Ge3Si3N8 in P3, Ga_Ge (site 1 of 2), 1 in every 6 substituted by r2SCAN meta-GGA => substitutional energy 1.21 eV